Be2SiO4 [I-42d], temperature: 300 by r2SCAN => maximum directional lattice thermal conductivity at room temperature from the Boltzmann transport equation with r2SCAN 85.62 W/m-K, isotropic average of the lattice thermal conductivity tensor at room temperature without isotopic disorder (phonon Boltzmann equation, r2SCAN meta-GGA) 86.26 W/m-K, four-phonon scattering fraction for heat-carrying modes at room temperature from the Boltzmann transport equation with r2SCAN 1.9 %, phonon mean free path at 50% cumulative lattice thermal conductivity at room temperature (BTE, r2SCAN) 124.7 nm, a-axis lattice thermal conductivity at room temperature (r2SCAN, phonon BTE) 85.62 W/m-K, κ_lat,b (300 K, BTE, r2SCAN) 85.62 W/m-K
rhombohedral Al9 Bi2 Ca1 Sb7 Te1 [R3m] by r2SCANh => magnetic moment 0.00 μ_B/atom
orthorhombic Hg1 Se3 Zn2 [Imm2] by HSE06 => calculated bandgap 1.36 eV
triclinic Cl5 Cu1 Te1 [P-1] by r2SCAN+U+rVV10 => magnetic moment 0.00 μ_B/atom
trigonal Cu2 Ga1 O4 Rh1 [P-3m1], temperature: 300, mass of: Ga, mass: 102.9 by Boltzmann equation in the hybrid HSE06, with Ga's mass set to 102.9 => average lattice thermal conductivity at room temperature from the Boltzmann transport equation (HSE06, mass of one element changed) 35.32 W/m-K, largest principal value of the HSE06 BTE lattice thermal conductivity tensor at room temperature after mass substitution on one element 40.36 W/m-K, lattice thermal conductivity along the least conductive direction at room temperature (BTE, HSE06, atomic mass of one element changed) 32.80 W/m-K, κL,max/κL,min at room temperature (HSE06 phonon BTE, mass of one element altered) 1.23, mean lattice thermal conductivity κl at room temperature from HSE06 Boltzmann transport, with all elements monoisotopic and one assigned a different mass 36.11 W/m-K, mean relative phonon linewidth at room temperature (BTE, HSE06, one element's mass changed) 1.11 %
orthorhombic Ba1 Hg1 Mg1 Sb2 [Pnma] by HSE06+D3 => atomic volume 29.8 Å³ per atom
triclinic As6 Be2 Zn7 [P-1] by r2SCAN => theoretical density 5.40 g/cm3, decomposition energy ΔEd (compound minus competing phases) 42 meV atom⁻¹, atomization energy per atom 2.51 eV/atom
rhombohedral Hf2 Mg1 O6 V1 [R3], temperature: 300 by Boltzmann equation in PET-OMat, on a structure that the potential relaxed and DFT didn't => coherence (tunnelling) conductivity normalised to total κL at room temperature (BTE, MLIP force constants) 2.00 %, 4ph share of the total scattering rate of heat-carrying phonons at room temperature (phonon BTE with an ML potential) 3.0 %, Λ at κ_cum/κL = 0.5 (MLP-based phonon BTE, 300 K) 78.0 nm, lattice thermal conductivity along the a axis at room temperature from the Boltzmann transport equation with a machine learning interatomic potential 9.88 W/m-K, κph,b (300 K, MLIP + BTE) 9.88 W/m-K, MLIP-based BTE lattice thermal conductivity along c at room temperature 11.13 W/m-K
hexagonal Al1 N4 Ti6 [P6_3/mmc] by r2SCAN => enthalpy of formation -1.54 eV/atom
monoclinic As7 P1 Sn6 [C2], temperature: 300 by r2SCAN+rVV10 => lattice contribution to the c-axis thermal conductivity at room temperature from Boltzmann transport theory at the r2SCAN level 7.12 W/m-K
WOF4 [I4/m], (001) surface by r2SCAN+U+rVV10 => surface formation energy 0.02 J m-2
Ni(ClO3)2 [P21/c] by r2SCAN+U => site magnetic moment (max.) 1.72 μ_B, volume magnetization μ0M 0.00 T, E(lowest non-FM order) − E(FM) -3 meV per magnetic atom
pyrite-type ZnSe2 [Pa-3] by r2SCAN+rVV10 => magnetic moment 0.00 μ_B/atom
triclinic CH2O2F2·HF [P-1] by r2SCAN+rVV10 => theoretical density 2.00 g/cm3, decomposition energy ΔEd (compound minus competing phases) 96 meV atom⁻¹, atomization energy per atom 4.05 eV/atom
ZrNbAl6 [P4/mmm] by r2SCAN => enthalpy of formation -0.48 eV/atom
tetragonal Ni2 Sn1 Ti2 [P4_2/mnm] by r2SCAN => theoretical density 7.51 g/cm3, decomposition energy ΔEd (compound minus competing phases) 13 meV atom⁻¹, atomization energy per atom 4.88 eV/atom, density of states at the Fermi level 0.46 per eV per atom
orthorhombic Bi3 Nb1 O7 [C222_1], wavelength: 193 by HSE06 with independent particles => linear absorption coefficient at a wavelength of 193 nm from HSE06 hybrid-functional bands 91.58 per μm, HSE06 high-frequency dielectric constant in the independent-particle approximation 5.55, HSE06 Abbe number 16.2
monoclinic Cr2 O5 Ti1 [C2/c] by r2SCAN => enthalpy of formation -2.72 eV/atom
Ge3SiO8 [C2/m] by HSE06 => calculated bandgap 4.44 eV
monoclinic Ga2 Te5 [C2/m] by r2SCAN+rVV10 => theoretical density 5.76 g/cm3, decomposition energy ΔEd (compound minus competing phases) 7 meV atom⁻¹, atomization energy per atom 2.94 eV/atom [measured: Ga2 Te5 (tetragonal, I4/m): density 5.85 g/cm³ (single crystal, directly measured density)]
monoclinic Al2 Mg1 N11 Zr7 [Cm], wavelength: 555, thickness: 200 by PBEsol => lowest of the three principal plasma energies 0.14 eV, second-highest principal plasma energy divided by the highest 0.96, R at 555 nm 25 %, quasi-static Q_LSPR (−ε1/ε2) at 555 nm 0.00, CIELAB L* 55, redness (a*) -11
monoclinic F2 Mg1 O4 W1 Zn1 [P2/c] by r2SCANh, of the electrons alone, at long wavelengths => optical refractive index 1.884, optical anisotropy Δn 0.242
cubic As1 Zr1 [Fm-3m], spin-orbit: if heavy by r2SCAN with the coupling to phonons => γ (r2SCAN, with SOC correction if any) 4.57 mJ/(mol K²)
Be2HgP2 [P-3m1], (11-21) surface by r2SCAN+rVV10 (remark: perhaps lowered by a distortion) => surface formation energy 0.49 J m-2
monoclinic O5 Sr1 Ti2 [C2] by r2SCAN => εs 65.5
trigonal C2 Sb3 Sn1 [P3m1] by PBEsol => atomic volume 24.0 Å³ per atom
tetragonal Cu1 Ga1 Hg1 Te4 Zn1 [I-4], temperature: 300 by r2SCAN => maximum directional lattice thermal conductivity at room temperature from the Boltzmann transport equation with r2SCAN 2.90 W/m-K, isotropic average of the lattice thermal conductivity tensor at room temperature without isotopic disorder (phonon Boltzmann equation, r2SCAN meta-GGA) 2.74 W/m-K, four-phonon scattering fraction for heat-carrying modes at room temperature from the Boltzmann transport equation with r2SCAN 16.9 %, phonon mean free path at 50% cumulative lattice thermal conductivity at room temperature (BTE, r2SCAN) 94.1 nm, a-axis lattice thermal conductivity at room temperature (r2SCAN, phonon BTE) 2.90 W/m-K, κ_lat,b (300 K, BTE, r2SCAN) 2.90 W/m-K
cubic In2 Li1 Pt1 [Fm-3m], gap: HSE06 by Meep, on r2SCAN => best focus (BF) difference between two pitches on the photomask 8.8 nm, dense-line contrast of the mask 93.5 %
monoclinic Cu2 O2 Pb1 [C2/c], temperature: 300 by Boltzmann equation in r2SCAN+U => isotropically averaged lattice contribution to the thermal conductivity at room temperature (DFT+U, r2SCAN functional) 3.00 W/m-K, κ_lat along the lowest-conductivity axis (T = 300 K, BTE, r²SCAN+U) 2.62 W/m-K, r2SCAN+U Boltzmann-transport phonon thermal conductivity anisotropy factor (highest/lowest direction) at room temperature 1.40, average phonon linewidth-to-frequency ratio at room temperature from the Boltzmann transport equation with r2SCAN+U 2.05 %, relative contribution of phonon coherences to the lattice thermal conductivity at room temperature (BTE, r2SCAN+U) 5.20 %
orthorhombic Ag7 Al5 Ca1 [Imm2] by r2SCAN => second-highest principal plasma energy divided by the highest 0.96, flat-surface solar absorptance 30 %, quasi-static Q_LSPR (−ε1/ε2) at 1064 nm 0.42, R at 1064 nm 73 %, reflectance contrast between polarisations at 1064 nm 1 points
RhVO4 [Cmm2] by r2SCAN+U => magnetic moment 0.00 μ_B/atom
wurtzite AlN [P6_3mc], temperature: 300 by HSE06 => largest eigenvalue of the κl tensor at room temperature (HSE06 + BTE) 343.89 W/m-K, isotropic average of κl at room temperature in the absence of isotopic disorder (HSE06 Boltzmann transport calculation) 333.65 W/m-K, proportion of heat-carrying phonon scattering due to 4-phonon interactions at room temperature (Peierls-Boltzmann equation, HSE06 hybrid functional) 2.1 %, phonon MFP at 50% of cumulative κL at room temperature from the HSE06 Boltzmann transport equation 259.7 nm, aa component of the lattice thermal conductivity tensor at room temperature (phonon Boltzmann equation, DFT-HSE06) 343.89 W/m-K, HSE06 phonon thermal conductivity in the b direction at room temperature from Boltzmann transport theory 343.89 W/m-K [measured: thermal conductivity 170 W/(m K) (manufacturer's data)]